Calculated properties

* amorphous Al2SiO5, one Ar atom: r2SCAN on r2SCAN+rVV10 geometries (remark: not checked against measurements; a learned potential made the glass; in some cells counted from a lower form of the glass) barrier to diffusion (highest point of the easiest path through the glass, relative to the lowest site, median over 5 cells) 3.16 eV
* SiBCN (amorphous, 8 at% H, model formula Si₂₈B₂₄N₅₄C₈H₁₀), one CH4 molecule, at one cell's bottleneck, in a ring of 8 Si, 3 B and 11 N atoms, centred 1.61 Å from the nearest atom of the undisturbed glass, closest contact H to H 1.89 Å: r2SCAN+rVV10 (remark: not checked against measurements; the glass is a bond-switching model; for the intact gas, which may also react with the glass; counted from a lower form of the glass) barrier to diffusion (highest point of the easiest path through the glass, relative to the lowest site) 2.30 eV
* amorphous SiCN:H with a hydrogen content of 21 at.% (simulation cell Si₄₆N₃₂C₂₆H₂₈), one NH3 molecule, at one cell's bottleneck, in a ring of 11 Si, 5 C and 6 N atoms, centred 1.79 Å from the nearest atom of the undisturbed glass, closest contact H to N 1.85 Å: PBE0-D3(BJ) on r2SCAN+rVV10 geometries (remark: not checked against measurements; the glass is a bond-switching model; for the intact gas, which may also react with the glass; counted from a lower form of the glass) barrier to diffusion (highest point of the easiest path through the glass, relative to the lowest site) 2.22 eV